First-principles data

HfTa2Mo2WC6 in Pm by SCAN (remark: doubtful: it includes the strain energy of another functional's geometry) -> energy of mixing from HfTa2Mo3C6 and HfTa2W3C6 in the Pm structure -3.554 meV/atom